{"formula": "2,2,6,6-tetramethyl-3,5-heptanedione (enol) adsorbed on amorphous Si3N4 with 4.3 NH2 and 4.3 NH per nm²", "case": "coverage 0.43 per nm², intact", "xc": "r2SCAN+rVV10", "remark": "one small patch, and a learned potential made the glass; the surface is metastable, as it has a lower form; at best metastable, as a reacted form is lower in r2SCAN+rVV10", "deformation energy of the surface [eV]": 0.03, "deformation energy of the adsorbate [eV]": 0.04, "interaction energy of the deformed adsorbate and surface [eV]": -0.93, "nonlocal dispersion term of the adsorption energy [eV]": -0.62}
{"formula": "gallium zinc oxide (amorphous, 1 Ga per 1 Zn)", "case": "metal with a share of the trapped electrons at an O vacancy (charge 0)", "xc": "LAK ΔSCF on r2SCAN geometries", "remark": "not checked against measurements; a learned potential made the glass", "core-level Zn 2p binding-energy shift (relative to its element's mean in the defect-free film, highest of 5 sites where that is Zn) [eV]": 0.40, "scatter (1σ) of the core-level Zn 2p binding-energy shift (over 5 sites where that is Zn) [eV]": 0.27}
{"formula": "the reaction Ru(C2H4)F4* → RuF4* + C2H4* on Ru(0001)", "xc": "RPBE//rev-vdW-DF2", "activation barrier from the adsorbed reactant [eV]": 0.92}
{"formula": "Cl_O in a-InGaZnO₄", "case": "O site, originally CN = 3 with r(O–Ga) = 1.83, 1.85 Å and r(O–Zn) = 1.96 Å", "xc": "HISS", "remark": "a learned potential made the glass; not checked against measurements; one site in one model", "reaction energy of filling the O vacancy (negative if favourable) (from ½Cl2, charge 0 when empty and +1 when filled, Fermi level at the conduction band minimum) [eV]": -1.93, "reaction energy of filling the O vacancy (negative if favourable) (from ½Cl2, charge +2 when empty and +1 when filled, Fermi level at the conduction band minimum) [eV]": -2.53}
{"formula": "CaPtSi", "sg": "Pnma", "case": "r2SCAN structure, axes b < a < c", "xc": "HSE06 + Boltzmann transport with a constant relaxation time", "remark": "the same calculation in r2SCAN missed its lab check on Hall coefficients for a constant mean free path; a component's sign depends on the scattering that is assumed", "ordinary weak-field Hall coefficient at 295 K (negative if electron-like) (field along a) [×10⁻¹⁰ m³/C]": 3.36, "ordinary weak-field Hall coefficient at 295 K (negative if electron-like) (field along b) [×10⁻¹⁰ m³/C]": -1.88, "ordinary weak-field Hall coefficient at 295 K (negative if electron-like) (field along c) [×10⁻¹⁰ m³/C]": 0.929, "ordinary weak-field Hall coefficient at 295 K (negative if electron-like) (averaged over directions) [×10⁻¹⁰ m³/C]": 0.805}
{"formula": "carbon dangling bond back-bonded to three silicon atoms near the interface of SiO₂ on the polar basal faces of 4H-SiC (model #4)", "case": "0.8 Å into the 4H-SiC from interface 2, the C face, (000-1), of 4H-SiC against SiO2, total charge 0, reaction: C• + H2 → C-H + H", "xc": "r2SCAN+rVV10", "remark": "one path at one site in one model; the same calculation in HSE06 missed its lab check", "energy of the transition state relative to the neutral dangling bond alone and H2 in the gas [eV]": 0.89, "reaction energy from separated reactants to separated products [eV]": 0.29}
{"formula": "gallium zinc oxide (amorphous, 1 Ga per 5 Zn)", "case": "Zn atom (bonded to 4 O at 1.91 to 2.05 Å) (the lower in coupling of 2 such), defect-free, melt-quenched sample 2", "xc": "LAK on r2SCAN geometries", "remark": "such values missed their lab check; a learned potential made the glass", "quadrupole coupling C_Q of ⁶⁷Zn [MHz]": -18.7}
{"formula": "ionizing electron–TaO(NH₂) collision producing TaO + NH₂⁺ + 2e in the gas phase", "xc": "B2GP-PLYP-D3(BJ)//ωB97X-D3(BJ)", "remark": "not checked against measurements", "thermochemical threshold energy at 0 K [eV]": 15.07}
{"formula": "IrH(PF₃)₄* fragmentation step giving IrH(PF₃)₃* + PF₃* on an IrAl(110) slab with an Al/Ir mixed termination", "xc": "harmonic transition-state theory on optB88-vdW//rev-vdW-DF2", "remark": "the same calculation in rev-vdW-DF2 missed its lab check on barriers; a lower path, on which other bonds change too, may exist", "log10 of the forward rate constant in s⁻¹ (200 °C)": 3.0, "log10 of the forward rate constant in s⁻¹ (300 °C)": 4.5, "log10 of the forward rate constant in s⁻¹ (400 °C)": 5.6, "log10 of the backward rate constant in s⁻¹ (300 °C, per site at unit coverages)": -21.6, "log10 of the reaction probability per collision from the gas (300 °C)": -6.9}
{"formula": "(Zn, Zr)-codoped w-AlN with Zn on 8.33% and Zr on 8.33% of cation sites", "case": "(0001) layer biaxially strained by -3%, one Al₄₀Zn₄Zr₄N₄₈ quasirandom cell, no configurational averaging", "xc": "r2SCAN+rVV10", "effective coordination number of N": 3.9, "mean bond length of N [Å]": 1.886}
{"formula": "(Mg, Ti)-codoped w-AlN with Mg on 8.33% and Ti on 8.33% of cation sites", "case": "(0001) film, -1% epitaxial strain, one Al₄₀Mg₄Ti₄N₄₈ SQS supercell, single-domain state", "xc": "DFT (r2SCAN)", "remark": "the same calculation in r2SCAN+rVV10 missed its lab check", "piezoelectric constant d33,f of a clamped film (along its normal) [pm/V]": 4.54}
{"formula": "one Ru atom on free-standing monolayer 1H-MoS2 with one S vacancy in the upper face, at 6% biaxial tension", "xc": "RPBE on r2SCAN+rVV10 geometries", "remark": "the same calculation in r2SCAN+rVV10 missed its lab check", "binding energy (at its deepest site, against the free atom, positive if bound) [eV]": 4.78, "energy relative to the free atom (at the transition state for passing through) [eV]": -3.28, "energy relative to an adatom on the pristine sheet (at its deepest site) [eV]": -2.19, "energy relative to an adatom on the pristine sheet (at the transition state for passing through) [eV]": -0.69}